## SnMgO2 (space group #99), on the lattice of CdSnO2
PBE+D3(BJ) results
remark: doubtful
mh* (harmonic average over directions): 1.064 m_0

## Sn2Pb3Se2Te3 (space group #107), +3% uniaxial strain along [110], other dimensions held
DFT-PBEsol results
mh* (harmonic average over directions): 0.179 m_0

## CdMgGe2P4 (space group #82), +1.2% biaxial strain in the (001) plane
vdW-DF results
mh* (harmonic average over directions): 0.254 m_0

## silicon dioxide (space group #180), at 5 GPa
PBE+D3(BJ) results
remark: doubtful
mh* (harmonic average over directions): 2.761 m_0

## SnSiSe4 (space group #5), -4.5% biaxial strain in the (010) plane, other dimensions held
DFT-PBEsol results
remark: doubtful
mh* (harmonic average over directions): 0.670 m_0

## SnCs2BrClI4 (space group #107), +3% biaxial strain in the (001) plane
DFT-PBEsol results
remark: doubtful
mh* (harmonic average over directions): 0.806 m_0

## Ca2H3PO6 (space group #189), +3.6% uniaxial strain along [0001], other dimensions held
DFT-r2SCAN results
remark: doubtful
mh* (harmonic average over directions): 4.637 m_0

## Zr2SnSiO8 (space group #111), at 7.5 GPa
DFT-PBE results
remark: doubtful
mh* (harmonic average over directions): 2.231 m_0